First-principles data

Crystal  Case  Theory  Minimum Ca bond length at the lowest-energy domain-wall site [angstrom]  Ca Bader charge at the energetically favoured wall site [e]  Smallest Ca bond length, lower-energy domain [angstrom]  Ca Bader charge in the more stable domain [e]
Ca dopant on the Pb sublattice at the (100)-plane 180° domain wall in tetragonal PbTiO₃  a and b locked to those of SrTiO₃, defect with q = 0 at (0, 0, 0) (non-polar parent cell, fractional), A_wall = 65 Å² per defect  r²SCAN+rVV10  2.44  1.63  2.45  1.63
Ca in place of Li at the 180° domain wall on (11-20) in R3c LiNbO3  the Y wall, charge +1, defect at (0.25, 0.25, 0.25) of the non-polar parent's rhombohedral cell, one defect per 82 Å² of wall  r²SCAN+rVV10  2.18  1.56  2.18  1.56
Ca replacing Ga at the 180° (213̄0) DW in wurtzite-phase GaN  IDB*, kink density 1 per 2.5 cells, wall displacement via kink migration, charge -1, wall coverage one defect per 87 Å²  r²SCAN+rVV10  2.20  1.44  2.22  1.44